DFT results

Q: What does r2SCAN shifted to the HSE06 gap give for Ba$_{4}$AlSbO$_{8}$ in Cmmm?
A: The static index of refraction (electronic only) is 1.94, the optical permittivity ε$_{opt}$ is 3.75, the refractive index at 589 nm is 1.97, the long-wavelength Δn is 0.014, the 589 nm birefringence is 0.016 and the Abbe number is 39.

Task: estimate the r2SCAN+rVV10 shifted to the HSE06 gap result for CH6N2O3 in Pbcn.
Answer: static index of refraction (electronic only) 1.55, optical permittivity ε$_{opt}$ 2.39, refractive index at 589 nm 1.56, long-wavelength Δn 0.060, 589 nm birefringence 0.061 and Abbe number 66